Computed values

According to DFT (r2SCAN), ordered Hg0.4Zn0.6Se0.8Te0.2 in Imm2 (remark: doubtful: the gap is so narrow that the bands may be inverted) has a mean electron effective mass of 0.04 electron masses.